vapor-phase conversion of TaCl<sub>5</sub> and SiH<sub>2</sub>Cl<sub>2</sub> into TaHCl<sub>4</sub> and SiHCl<sub>3</sub> by exchange of ligands by ωB97X-D3(BJ) -> length of the new tantalum–hydrogen bond in the first reaction product 1.73 angstrom, Mayer bond order of the first product's new tantalum–hydrogen bond 0.96, Hirshfeld charge of Ta in the first product 0.58 e, Si-Cl distance (new bond, second product) 2.03 angstrom, MBO of the newly formed Si–Cl bond in product 2 1.22, Hirshfeld partial charge q(Si) in the second product 0.35 e